formula & system & method & remark & result \\
\hline
single gas-phase pair of neutral Cl and Ti atoms & lowest-lying state found, measured from the free-atom dissociation limit & scalar-relativistic CCSD(T) & not checked against measurements; less sure, as one determinant describes the pair poorly & interaction energy (1.6 Å apart) 2.366 eV \\
single gas-phase pair of neutral Cl and Pb atoms & lowest-lying state found, measured from the free-atom dissociation limit & scalar-relativistic Hartree-Fock & not checked against measurements & interaction energy (0.3 Å apart) 8146.8 eV; interaction energy (0.35 Å apart) 5509.4 eV; interaction energy (0.4 Å apart) 3837.0 eV; interaction energy (0.45 Å apart) 2734.9 eV; interaction energy (0.5 Å apart) 1999.4 eV; interaction energy (0.6 Å apart) 1144.1 eV \\
an isolated pair of neutral Ne and Sb atoms & lowest electronic state found, relative to the separate atoms & scalar-relativistic MP2 & not checked against measurements & interaction energy (1.8 Å apart) 4.304 eV; interaction energy (2 Å apart) 2.574 eV; interaction energy (2.2 Å apart) 1.444 eV; interaction energy (2.4 Å apart) 0.799 eV; interaction energy (2.6 Å apart) 0.434 eV; interaction energy (2.8 Å apart) 0.230 eV \\
single gas-phase pair of neutral Ge and Ag atoms & lowest-lying state found, measured from the free-atom dissociation limit & scalar-relativistic ωB97M-V & not checked against measurements & interaction energy (2.2 Å apart) -1.320 eV \\
single gas-phase pair of neutral Br and Zr atoms & lowest-lying state found, measured from the free-atom dissociation limit & scalar-relativistic CCSD(T) & not checked against measurements; less sure, as one determinant describes the pair poorly & interaction energy (2 Å apart) -1.573 eV; interaction energy (2.2 Å apart) -3.506 eV \\
single gas-phase pair of neutral Br and Ag atoms & lowest-lying state found, measured from the free-atom dissociation limit & scalar-relativistic LDA & not checked against measurements & interaction energy (1.3 Å apart) 42.50 eV; interaction energy (1.4 Å apart) 25.96 eV; interaction energy (1.5 Å apart) 15.24 eV; interaction energy (1.6 Å apart) 8.231 eV; interaction energy (1.8 Å apart) 0.684 eV; interaction energy (2 Å apart) -2.359 eV \\
single gas-phase pair of neutral H and Li atoms & lowest-lying state found, measured from the free-atom dissociation limit & scalar-relativistic CCSD(T) & not checked against measurements & interaction energy (0.5 Å apart) 18.51 eV; interaction energy (0.6 Å apart) 11.71 eV; interaction energy (0.7 Å apart) 7.049 eV; interaction energy (0.8 Å apart) 3.812 eV; interaction energy (0.9 Å apart) 1.571 eV; interaction energy (1 Å apart) 0.033 eV \\
single gas-phase pair of neutral B and Os atoms & lowest-lying state found, measured from the free-atom dissociation limit & scalar-relativistic CCSD(T) & not checked against measurements; lacks spin-orbit coupling, which matters here & interaction energy (0.7 Å apart) 189.9 eV; interaction energy (0.8 Å apart) 111.0 eV; interaction energy (0.9 Å apart) 65.50 eV; interaction energy (1 Å apart) 38.41 eV; interaction energy (1.1 Å apart) 20.96 eV; interaction energy (1.2 Å apart) 10.40 eV \\
single gas-phase pair of neutral Cl and Cu atoms & lowest-lying state found, measured from the free-atom dissociation limit & scalar-relativistic r²SCAN & not checked against measurements & interaction energy (0.2 Å apart) 9317.9 eV; interaction energy (0.25 Å apart) 5810.6 eV; interaction energy (0.3 Å apart) 3758.1 eV; interaction energy (0.35 Å apart) 2516.8 eV; interaction energy (0.4 Å apart) 1754.5 eV; interaction energy (0.45 Å apart) 1271.3 eV \\
single gas-phase pair of neutral K and Ti atoms & lowest-lying state found, measured from the free-atom dissociation limit & scalar-relativistic ωB97M-V & not checked against measurements & interaction energy (0.2 Å apart) 8079.8 eV; interaction energy (0.25 Å apart) 5157.4 eV; interaction energy (0.3 Å apart) 3393.1 eV; interaction energy (0.35 Å apart) 2324.0 eV; interaction energy (0.4 Å apart) 1641.7 eV; interaction energy (0.45 Å apart) 1190.4 eV \\
an isolated pair of neutral Cr and La atoms & lowest electronic state found, relative to the separate atoms & scalar-relativistic LDA & not checked against measurements & interaction energy (2.2 Å apart) -3.067 eV \\
single gas-phase pair of neutral Li and Cr atoms & lowest-lying state found, measured from the free-atom dissociation limit & scalar-relativistic CCSD(T) & not checked against measurements & interaction energy (0.07 Å apart) 9108.7 eV; interaction energy (0.1 Å apart) 5382.6 eV; interaction energy (0.125 Å apart) 3792.4 eV; interaction energy (0.15 Å apart) 2810.4 eV; interaction energy (0.2 Å apart) 1680.1 eV; interaction energy (0.25 Å apart) 1064.4 eV \\
an isolated pair of neutral H and Zn atoms & lowest electronic state found, relative to the separate atoms & scalar-relativistic CCSD(T) & not checked against measurements & interaction energy (1.2 Å apart) 0.517 eV; interaction energy (1.3 Å apart) -0.266 eV; interaction energy (1.4 Å apart) -0.692 eV \\
single gas-phase pair of neutral Na and Zr atoms & lowest-lying state found, measured from the free-atom dissociation limit & scalar-relativistic r²SCAN & not checked against measurements & interaction energy (0.2 Å apart) 8352.4 eV; interaction energy (0.25 Å apart) 5205.6 eV; interaction energy (0.3 Å apart) 3394.9 eV; interaction energy (0.35 Å apart) 2317.0 eV; interaction energy (0.4 Å apart) 1649.9 eV; interaction energy (0.45 Å apart) 1215.4 eV \\
single gas-phase pair of neutral H and Cr atoms & lowest-lying state found, measured from the free-atom dissociation limit & scalar-relativistic r²SCAN & not checked against measurements & interaction energy (0.25 Å apart) 387.5 eV; interaction energy (0.3 Å apart) 260.8 eV; interaction energy (0.35 Å apart) 179.5 eV; interaction energy (0.4 Å apart) 126.1 eV; interaction energy (0.45 Å apart) 90.35 eV; interaction energy (0.5 Å apart) 66.02 eV \\
single gas-phase pair of neutral S and Sn atoms & lowest-lying state found, measured from the free-atom dissociation limit & scalar-relativistic MP2 & not checked against measurements & interaction energy (0.6 Å apart) 865.1 eV; interaction energy (0.7 Å apart) 519.1 eV; interaction energy (0.8 Å apart) 311.7 eV; interaction energy (0.9 Å apart) 193.1 eV; interaction energy (1 Å apart) 123.8 eV; interaction energy (1.1 Å apart) 81.28 eV \\
an isolated pair of neutral Ca and Mn atoms & lowest electronic state found, relative to the separate atoms & scalar-relativistic Hartree-Fock & not checked against measurements & interaction energy (1.8 Å apart) 7.760 eV; interaction energy (2 Å apart) 5.211 eV; interaction energy (2.2 Å apart) 3.484 eV; interaction energy (2.4 Å apart) 2.307 eV; interaction energy (2.6 Å apart) 1.483 eV; interaction energy (2.8 Å apart) 0.964 eV \\
single gas-phase pair of neutral Li and Xe atoms & lowest-lying state found, measured from the free-atom dissociation limit & scalar-relativistic LDA & not checked against measurements & interaction energy (0.1 Å apart) 10752.8 eV; interaction energy (0.125 Å apart) 7441.1 eV; interaction energy (0.15 Å apart) 5444.8 eV; interaction energy (0.2 Å apart) 3230.4 eV; interaction energy (0.25 Å apart) 2050.9 eV; interaction energy (0.3 Å apart) 1362.6 eV \\
an isolated pair of neutral Sb and Hg atoms & lowest electronic state found, relative to the separate atoms & scalar-relativistic r²SCAN & not checked against measurements & interaction energy (0.9 Å apart) 542.9 eV; interaction energy (1 Å apart) 346.7 eV; interaction energy (1.1 Å apart) 223.5 eV; interaction energy (1.2 Å apart) 145.1 eV; interaction energy (1.3 Å apart) 94.12 eV; interaction energy (1.4 Å apart) 61.22 eV \\
single gas-phase pair of neutral O and Lu atoms & lowest-lying state found, measured from the free-atom dissociation limit & scalar-relativistic PBE0 & not checked against measurements & interaction energy (0.5 Å apart) 831.4 eV; interaction energy (0.6 Å apart) 453.6 eV; interaction energy (0.7 Å apart) 250.5 eV; interaction energy (0.8 Å apart) 139.3 eV; interaction energy (0.9 Å apart) 77.60 eV; interaction energy (1 Å apart) 43.04 eV \\
single gas-phase pair of neutral Cd and Ba atoms & lowest-lying state found, measured from the free-atom dissociation limit & scalar-relativistic CCSD(T) & not checked against measurements & interaction energy (0.45 Å apart) 4877.2 eV; interaction energy (0.5 Å apart) 3600.8 eV; interaction energy (0.7 Å apart) 1187.6 eV; interaction energy (0.8 Å apart) 748.5 eV; interaction energy (0.9 Å apart) 473.6 eV; interaction energy (1 Å apart) 299.6 eV \\
single gas-phase pair of neutral Al and As atoms & lowest-lying state found, measured from the free-atom dissociation limit & scalar-relativistic Hartree-Fock & not checked against measurements & interaction energy (0.5 Å apart) 867.5 eV; interaction energy (0.6 Å apart) 506.0 eV; interaction energy (0.7 Å apart) 291.9 eV; interaction energy (0.8 Å apart) 173.9 eV; interaction energy (0.9 Å apart) 108.9 eV; interaction energy (1 Å apart) 71.41 eV \\
single gas-phase pair of neutral Li and Br atoms & lowest-lying state found, measured from the free-atom dissociation limit & scalar-relativistic r²SCAN & not checked against measurements & interaction energy (0.1 Å apart) 7370.2 eV; interaction energy (0.125 Å apart) 5120.1 eV; interaction energy (0.15 Å apart) 3709.6 eV; interaction energy (0.2 Å apart) 2118.3 eV; interaction energy (0.25 Å apart) 1324.8 eV; interaction energy (0.3 Å apart) 893.6 eV \\
an isolated pair of neutral F and Fe atoms & lowest electronic state found, relative to the separate atoms & scalar-relativistic r²SCAN & not checked against measurements & interaction energy (0.9 Å apart) 47.87 eV; interaction energy (1 Å apart) 27.76 eV; interaction energy (1.1 Å apart) 14.33 eV; interaction energy (1.2 Å apart) 5.770 eV; interaction energy (1.3 Å apart) 0.677 eV; interaction energy (1.4 Å apart) -2.229 eV \\
an isolated pair of neutral Mg and Pd atoms & lowest electronic state found, relative to the separate atoms & scalar-relativistic CCSD(T) & not checked against measurements & interaction energy (2 Å apart) -0.814 eV; interaction energy (2.2 Å apart) -1.355 eV \\
single gas-phase pair of neutral He and Rb atoms & lowest-lying state found, measured from the free-atom dissociation limit & scalar-relativistic LDA & not checked against measurements & interaction energy (1.3 Å apart) 9.003 eV; interaction energy (1.4 Å apart) 6.349 eV; interaction energy (1.5 Å apart) 4.444 eV; interaction energy (1.6 Å apart) 3.089 eV; interaction energy (1.8 Å apart) 1.473 eV; interaction energy (2 Å apart) 0.704 eV \\
single gas-phase pair of neutral P and Cr atoms & lowest-lying state found, measured from the free-atom dissociation limit & scalar-relativistic PBE0 & not checked against measurements & interaction energy (1.8 Å apart) -0.711 eV; interaction energy (2 Å apart) -1.827 eV \\
an isolated pair of neutral P and Se atoms & lowest electronic state found, relative to the separate atoms & scalar-relativistic CCSD(T) & not checked against measurements & interaction energy (0.45 Å apart) 1379.0 eV; interaction energy (0.5 Å apart) 1037.8 eV; interaction energy (0.6 Å apart) 580.0 eV; interaction energy (0.7 Å apart) 336.5 eV; interaction energy (0.8 Å apart) 208.6 eV; interaction energy (0.9 Å apart) 135.8 eV \\
single gas-phase pair of neutral Ti and Zn atoms & lowest-lying state found, measured from the free-atom dissociation limit & scalar-relativistic Hartree-Fock & not checked against measurements & interaction energy (0.2 Å apart) 11988.1 eV; interaction energy (0.25 Å apart) 7278.6 eV; interaction energy (0.3 Å apart) 4695.1 eV; interaction energy (0.35 Å apart) 3202.5 eV; interaction energy (0.4 Å apart) 2285.7 eV; interaction energy (0.45 Å apart) 1635.7 eV \\
single gas-phase pair of neutral Si and I atoms & lowest-lying state found, measured from the free-atom dissociation limit & scalar-relativistic PBE0 & not checked against measurements & interaction energy (0.25 Å apart) 7869.1 eV; interaction energy (0.3 Å apart) 5251.9 eV; interaction energy (0.35 Å apart) 3625.5 eV; interaction energy (0.4 Å apart) 2553.9 eV; interaction energy (0.45 Å apart) 1850.6 eV; interaction energy (0.5 Å apart) 1380.2 eV \\
an isolated pair of neutral Y and Xe atoms & lowest electronic state found, relative to the separate atoms & scalar-relativistic PBE0 & not checked against measurements & interaction energy (0.35 Å apart) 8237.4 eV; interaction energy (0.4 Å apart) 5647.8 eV; interaction energy (0.45 Å apart) 4043.4 eV; interaction energy (0.5 Å apart) 3007.3 eV; interaction energy (0.6 Å apart) 1748.5 eV; interaction energy (0.7 Å apart) 1033.2 eV \\
an isolated pair of neutral Sn and Tl atoms & lowest electronic state found, relative to the separate atoms & scalar-relativistic Hartree-Fock & not checked against measurements & interaction energy (0.4 Å apart) 8787.4 eV; interaction energy (0.45 Å apart) 6155.3 eV; interaction energy (0.5 Å apart) 4468.4 eV; interaction energy (0.6 Å apart) 2524.6 eV; interaction energy (0.7 Å apart) 1470.2 eV; interaction energy (0.8 Å apart) 882.4 eV \\